OH-terminated α-cristobalite SiO$_2$(101) with 4.9 OH nm⁻² as single silanols, reaction O-Si(SiCl3)Cl(OH)* + H2O → O-Si(SiCl3)(OH)2* + HCl (co-reactant's ligand exchange; following O-H* + Si2Cl6 → O-Si(SiCl3)Cl2* + HCl and then O-Si(SiCl3)Cl2* + H2O → O-Si(SiCl3)Cl(OH)* + HCl; the grafted Si is bonded to one O of the surface; SiCl3 = trichlorosilyl), lateral cell size 1.63 nm² | HSE06-D3(BJ)//r²SCAN+rVV10 | position of the reacted slab's lowest empty electronic state relative to E$_{vac}$ after release of any product gas -1.68 eV
β-Si3N4(0001) with 6.0 NH2 and 6.0 NH per nm², reaction N-Zr(NH2)(NMe2)2* + NH3 → N-Zr(NH2)2(NMe2)* + HNMe2 (co-reactant's ligand exchange; following N-H* + Zr(NMe2)4 → N-Zr(NMe2)3* + HNMe2 and then N-Zr(NMe2)3* + NH3 → N-Zr(NH2)(NMe2)2* + HNMe2; the grafted Zr is bonded to one NH and one NH2 of the surface), 1.50 nm² cell | HSE06-D3(BJ)//r²SCAN+rVV10 | position of the reacted slab's lowest empty electronic state relative to E$_{vac}$ after release of any product gas -0.87 eV
Ge(100)-(2×1), with one H on each dimer atom, etch step (*Ge)2(*GeH)Ge• + CH3F(g) → (*Ge)2(*GeH)GeF + CH3(g) (the dangling bond taking F from CH3F), 1.28 nm² cell | r²SCAN+rVV10 (remark: its k-points omit Γ, so the gap may be too wide) | bottom of the slab's unoccupied states relative to vacuum at the end of the step, with any evolved gas removed -3.83 eV
Si(111), with one H on each top Si atom, reaction Si-H* + Zr(NMe2)4 → Si-Zr(NMe2)3* + HNMe2 (ligand exchange on a hydrogen-ended surface), 1.15 nm² cell | HSE06-D3(BJ)//r²SCAN+rVV10 (remark: its k-points omit Γ, so the gap may be too wide) | position of the reacted slab's lowest empty electronic state relative to E$_{vac}$ after release of any product gas -2.41 eV
hydroxylated m-ZrO$_2$(-111) with 4.5 bridging OH per nm², reaction O-H* + Zr(NEt2)4 → O-Zr(NEt2)3* + HNEt2 (first ligand exchange), lateral cell size 1.33 nm² | HSE06-D3(BJ)//r²SCAN+rVV10 | position of the reacted slab's lowest empty electronic state relative to E$_{vac}$ after release of any product gas -1.38 eV
(001)-oriented silicon with a chemisorbed hydrogen adlayer (2×1 reconstruction), reaction CH3(g) + H* → CH4(g) (abstraction by a radical) at a surface Ge atom next to Ge, lateral cell size 2.36 nm² | HSE06-D3(BJ)//r²SCAN+rVV10 (remark: its k-points omit Γ, so the gap may be too wide) | position of the reacted slab's lowest empty electronic state relative to E$_{vac}$ after release of any product gas -3.92 eV
amorphous InGaZnO4 with 6.9 OH per nm², reaction O-H* + InMe2(dmp) → O-InMe(dmp)* + CH4 (first ligand exchange; dmp = 3-dimethylaminopropyl), 1.16 nm² cell | HSE06-D3(BJ)//r²SCAN+rVV10 (remark: one patch of a glass that a learned potential made) | position of the reacted slab's lowest empty electronic state relative to E$_{vac}$ after release of any product gas -3.13 eV